DFT (r2SCAN) predicts that orthorhombic AlLiSe₂ [Pna2₁] has a spontaneous polarisation of 55.3 μC/cm², a switching barrier upper bound of 129 meV/atom, a polar well depth upper bound of 129 meV/atom, an ideal switching field upper bound of 46.4 MV/cm and a non-polar reference's energy above the crystal of 129 meV/atom.
DFT (r2SCAN) predicts that tetragonal PbNa₆O₅ [I4mm] has a spontaneous polarisation of 61.2 μC/cm², a switching barrier upper bound of 70.0 meV/atom, a polar well depth upper bound of 70.0 meV/atom, an ideal switching field upper bound of 21.8 MV/cm and a non-polar reference's energy above the crystal of 70.0 meV/atom.
r2SCAN+rVV10 gives orthorhombic AlScBa₂Se₅ [Cmc2₁] a spontaneous polarisation of 28.3 μC/cm², a switching barrier upper bound of 169 meV/atom, a polar well depth upper bound of 158 meV/atom, an ideal switching field upper bound of 86.6 MV/cm and a non-polar reference's energy above the crystal of 158 meV/atom.
DFT (r2SCAN) predicts that rhombohedral AuCa₂N [R3m] has a spontaneous polarisation of 5.1 μC/cm², a switching barrier upper bound of 34.5 meV/atom, a polar well depth upper bound of -6.2 meV/atom, an ideal switching field upper bound of 209 MV/cm and a non-polar reference's energy above the crystal of -6.2 meV/atom.
DFT (r2SCAN) gives monoclinic Bi₆TiO₁₆P₂ [C2] a spontaneous polarisation of 35.0 μC/cm², a switching barrier upper bound of 12.8 meV/atom, a polar well depth upper bound of 12.8 meV/atom, an ideal switching field upper bound of 6.7 MV/cm and a non-polar reference's energy above the crystal of 12.8 meV/atom.
r2SCAN+rVV10 gives monoclinic SmK₂P₂S₇ [C2] (remark: 4f levels left out) a spontaneous polarisation of 7.5 μC/cm², a switching barrier upper bound of 8.4 meV/atom, a polar well depth upper bound of 8.4 meV/atom, an ideal switching field upper bound of 10.6 MV/cm and a non-polar reference's energy above the crystal of 8.4 meV/atom.
r2SCAN+U gives rhombohedral SnSc₂MnO₆ [R3] a spontaneous polarisation of 96.6 μC/cm², a switching barrier upper bound of 203 meV/atom, a polar well depth upper bound of 60.2 meV/atom, an ideal switching field upper bound of 103 MV/cm and a non-polar reference's energy above the crystal of 60.2 meV/atom.
DFT (r2SCAN) gives trigonal ordered Mg₀.₅Cd₀.₅S [P3m1] a spontaneous polarisation of 53.9 μC/cm², a switching barrier upper bound of 71.8 meV/atom, a polar well depth upper bound of 71.8 meV/atom, an ideal switching field upper bound of 24.1 MV/cm and a non-polar reference's energy above the crystal of 71.8 meV/atom.
r2SCAN+U gives monoclinic V₂HfO₆ [Cm] a spontaneous polarisation of 20.3 μC/cm² and a switching barrier upper bound of 1.7 meV/atom.
DFT (r2SCAN) predicts that trigonal BaGe₄O₉ [P321] has a spontaneous polarisation of 0.0 μC/cm².
r2SCAN+U predicts that SrCaMnTiO6 [P21] has a spontaneous polarisation of 4.2 μC/cm², a switching barrier upper bound of 1.3 meV/atom, a polar well depth upper bound of 0.3 meV/atom, an ideal switching field upper bound of 18.2 MV/cm and a non-polar reference's energy above the crystal of 0.3 meV/atom.
DFT (r2SCAN) predicts that monoclinic V₄CuO₁₁ [Cm] has a spontaneous polarisation of 36.7 μC/cm², a switching barrier upper bound of 3.3 meV/atom, a polar well depth upper bound of 3.3 meV/atom, an ideal switching field upper bound of 2.0 MV/cm and a non-polar reference's energy above the crystal of 3.3 meV/atom.
DFT (r2SCAN) gives orthorhombic Nb₂Ba₂O₇ [Cmc2₁] a spontaneous polarisation of 33.2 μC/cm², a switching barrier upper bound of 3.0 meV/atom, a polar well depth upper bound of 3.0 meV/atom, an ideal switching field upper bound of 1.5 MV/cm and a non-polar reference's energy above the crystal of 3.0 meV/atom.
DFT (r2SCAN) gives rhombohedral Er₄Ba₃O₉ [R32] a spontaneous polarisation of 0.0 μC/cm².
r2SCAN+U gives monoclinic CsMnF₄·2H₂O [C2/c] a spontaneous polarisation of 0.0 μC/cm².
r2SCAN+U predicts that Bi2ZnMnO6 [R3] has a spontaneous polarisation of 90.2 μC/cm², a switching barrier upper bound of 49.0 meV/atom, a polar well depth upper bound of 11.5 meV/atom, an ideal switching field upper bound of 27.9 MV/cm and a non-polar reference's energy above the crystal of 11.5 meV/atom.
DFT (r2SCAN) gives monoclinic TiZr₂Pb₃O₉ [Cm] a spontaneous polarisation of 78.8 μC/cm², a switching barrier upper bound of 31.7 meV/atom, a polar well depth upper bound of 31.7 meV/atom, an ideal switching field upper bound of 7.1 MV/cm and a non-polar reference's energy above the crystal of 31.7 meV/atom.
DFT (r2SCAN) gives SrZnOS [Cmc21] a spontaneous polarisation of 39.9 μC/cm², a switching barrier upper bound of 116 meV/atom, a polar well depth upper bound of 116 meV/atom, an ideal switching field upper bound of 38.1 MV/cm and a non-polar reference's energy above the crystal of 116 meV/atom.
DFT (r2SCAN) gives monoclinic La₂SrF₈ [Cm] a spontaneous polarisation of 15.0 μC/cm², a switching barrier upper bound of 8.7 meV/atom, a polar well depth upper bound of 8.7 meV/atom, an ideal switching field upper bound of 9.4 MV/cm and a non-polar reference's energy above the crystal of 8.7 meV/atom.
r2SCAN+U gives orthorhombic CrLi₃F₆ [Pna2₁] a spontaneous polarisation of 0.0 μC/cm², a switching barrier upper bound of 13.1 meV/atom, a polar well depth upper bound of 13.1 meV/atom and a non-polar reference's energy above the crystal of 13.1 meV/atom.
DFT (r2SCAN) predicts that LaP3O9 [Cc] has a spontaneous polarisation of 1.7 μC/cm², a switching barrier upper bound of 5.6 meV/atom, a polar well depth upper bound of 4.5 meV/atom, an ideal switching field upper bound of 80.9 MV/cm and a non-polar reference's energy above the crystal of 4.5 meV/atom.
DFT (r2SCAN) gives tetragonal NbBaO₂N [P4mm] a spontaneous polarisation of 93.9 μC/cm², a switching barrier upper bound of 63.0 meV/atom, a polar well depth upper bound of 63.0 meV/atom, an ideal switching field upper bound of 12.3 MV/cm and a non-polar reference's energy above the crystal of 63.0 meV/atom.
DFT (r2SCAN) gives orthorhombic Al₂BaO₄ [Ama2] a spontaneous polarisation of 83.8 μC/cm², a switching barrier upper bound of 131 meV/atom, a polar well depth upper bound of 113 meV/atom, an ideal switching field upper bound of 51.1 MV/cm and a non-polar reference's energy above the crystal of 113 meV/atom.
DFT (r2SCAN) gives trigonal ZnCdSeS [P3m1] a spontaneous polarisation of 57.1 μC/cm², a switching barrier upper bound of 168 meV/atom, a polar well depth upper bound of 168 meV/atom, an ideal switching field upper bound of 33.7 MV/cm and a non-polar reference's energy above the crystal of 168 meV/atom.
DFT (r2SCAN) gives rhombohedral Nb₂SnO₆ [R3m] a spontaneous polarisation of 50.1 μC/cm², a switching barrier upper bound of 13.2 meV/atom, a polar well depth upper bound of 13.2 meV/atom, an ideal switching field upper bound of 4.7 MV/cm and a non-polar reference's energy above the crystal of 13.2 meV/atom.
DFT (r2SCAN) gives orthorhombic CuSrF₄ [Cmc2₁] a spontaneous polarisation of 11.3 μC/cm², a switching barrier upper bound of 19.3 meV/atom, a polar well depth upper bound of 19.3 meV/atom, an ideal switching field upper bound of 32.1 MV/cm and a non-polar reference's energy above the crystal of 19.3 meV/atom.
DFT (r2SCAN) gives monoclinic Mg₂AsO₄F [Cc] a spontaneous polarisation of 11.1 μC/cm², a switching barrier upper bound of 9.3 meV/atom, a polar well depth upper bound of 9.3 meV/atom, an ideal switching field upper bound of 18.0 MV/cm and a non-polar reference's energy above the crystal of 9.3 meV/atom.
DFT (r2SCAN) gives Sr3Te4O11 [P-1] a spontaneous polarisation of 0.0 μC/cm².
DFT (r2SCAN) gives wurtzite-derived Mg₂SbN₃ a spontaneous polarisation of 105 μC/cm², a switching barrier upper bound of 57.7 meV/atom, a polar well depth upper bound of 48.4 meV/atom, an ideal switching field upper bound of 21.3 MV/cm and a non-polar reference's energy above the crystal of 48.4 meV/atom.
r2SCAN+U predicts that rhombohedral MoCr₂YO₆ [R3] has a spontaneous polarisation of 82.8 μC/cm², a switching barrier upper bound of 202 meV/atom, a polar well depth upper bound of 202 meV/atom, an ideal switching field upper bound of 53.2 MV/cm and a non-polar reference's energy above the crystal of 202 meV/atom.
DFT (r2SCAN) predicts that Bi2WO6 [Aea2] has a spontaneous polarisation of 73.3 μC/cm², a switching barrier upper bound of 28.7 meV/atom, a polar well depth upper bound of 28.7 meV/atom, an ideal switching field upper bound of 7.0 MV/cm and a non-polar reference's energy above the crystal of 28.7 meV/atom. As measured, Bi2WO6 (Pca21) has a spontaneous polarisation of 42 μC/cm².
DFT (r2SCAN) gives orthorhombic H₃O₅LiS [Pna2₁] a spontaneous polarisation of 12.8 μC/cm², a switching barrier upper bound of 39.0 meV/atom, a polar well depth upper bound of 28.1 meV/atom, an ideal switching field upper bound of 168 MV/cm and a non-polar reference's energy above the crystal of 28.1 meV/atom.